Computed values

Calculations on Ni2Rb3KO4 [Amm2] (+1.2% (001) biaxial strain) with WC yield a largest on-site spin moment of 1.186 Bohr magnetons.
Calculations on Cu3Co3FeO8 [R-3m] with r²SCAN yield a largest on-site spin moment of 4.100 Bohr magnetons.
Calculations on NbRuSr2O6 [P4/mcc] with GGA-PBEsol yield a largest on-site spin moment of 0.456 Bohr magnetons and an energy relative to the I4/m ordering of 18.23 meV per atom.
Calculations on alpha-FeSO4 [Cmcm] (+2.4% uniaxial strain along [100], other dimensions held) with LDA+U yield a largest on-site spin moment of 3.798 Bohr magnetons. Measurements on unstrained FeSO4 (CrVO4 type, Cmcm) find an ordered moment of 4.1 μB (for Fe).
Calculations on a two-dimensional crystal of CrVCl6 (in-plane strain: +1.5%, biaxial) with GGA-PBE yield a largest on-site spin moment of 2.668 Bohr magnetons.
Calculations on NiMn2Rb2O4 [C2/c] with PBE+U yield a largest on-site spin moment of 4.500 Bohr magnetons.
Calculations on VTi2HfO8 [Pm] (+1.6% strain applied along the [100] axis) with BLYP yield a largest on-site spin moment of 0.982 Bohr magnetons.
With r²SCAN, we obtain for V3MnCa4O13 [R3m] a largest on-site spin moment of 3.270 Bohr magnetons.
Calculations on RuHfBa2O6 [Fm-3m] (+1.5% strain applied along the [001] axis) with HSE06 yield a largest on-site spin moment of 1.480 Bohr magnetons.
Calculations on a two-dimensional crystal of FeCa2O3Cl (in-plane strain: +2%, biaxial) with r²SCAN yield a largest on-site spin moment of 3.971 Bohr magnetons.
Calculations on a two-dimensional crystal of VSe2 with GGA-PBEsol (remark: doubtful) yield a largest on-site spin moment of 0.569 Bohr magnetons.
With PBE+U, we obtain for Gd3Hf2AuBi3 [P63/mcm] a largest on-site spin moment of 6.980 Bohr magnetons.